Computed values

the filling of voids (a learned potential's choice of filling) run on eta2-CuAl finished: incorporated Li content x (atoms/f.u.) = 0.4